Computed values

Crystal; Case; Method; Remark; Length of the new Mo-H bond in the product [Å]
amorphous HfO2 (6.7 OH nm⁻²) with co-adsorbed MoOCl3 and Cl from MoOCl4 dissociation; reaction MoOCl3* + H2 → MoHOCl2* + HCl, cell footprint 1.19 nm²; r2SCAN+rVV10; "one patch of a glass that a learned potential made; other bonds change too; the precursor's own reaction is doubtful; the reference surface relaxed to a lower form"; 1.72
β-Si3N4(0001) with 6.0 OH and 6.0 NH per nm², carrying the product of O-H* + MoO2Br2 → O-MoO2Br* + HBr; reaction MoO2Br* + H2 → MoHO2* + HBr, cell footprint 1.50 nm²; r2SCAN+rVV10; "the reference surface relaxed to a lower form; the slab has a lower form"; 1.71